Computed values

Hg2GeSiAs4(110) (space group I-4, tetragonal)
functional: r2SCAN
r2SCAN molecular adsorption energy of CO2: -0.18 eV

Li2HgGaAlS5 (space group C2, monoclinic)
functional: r2SCAN
volume per atom: 21.0 Å³/atom

Ba8Bi8AtCl39 (space group P2, monoclinic)
functional: DD-r2SCANH with r2SCAN's spin-orbit coupling
calculated VBM–CBM gap: 3.28 eV

Sr21B6N20 (space group P2, monoclinic), neutral nitrogen monovacancy (V_N), N-rich limit
functional: r2SCAN
E_f: 0.47 eV